Crystal; Space group; Case; Theory; Remark; Result
CaPd4In2; -; film with its surfaces parallel to the (100) planes, film thickness ~12 Å, plane indexed on the ordered lattice, Sr replacing the outermost Ca atoms; HSEsol; -; work function 3.3 eV
CrV2WN4; P-6m2, No. 187; S substitutional on N (next to 3 V and 3 W), 1/16 substitution; r²SCAN; -; density of states within about 0.4 eV of the Fermi level 0.531 states/eV per atom
CrCo5 (100) surface; C2/m, No. 12; 3.7 Å thick; PBEsol+SOC; doubtful; magnetic moment 1.0 μB/atom
Ni3GeSi2; P21/m; -; HSE; doubtful: it includes the strain energy of another functional's geometry; formation energy -0.4 eV/atom